Simulation summary

crystal; symmetry; theory; mean interband ε2 from 800 to 2500 nm
Nb8LiO10; I4_1/amd; r²SCAN; 14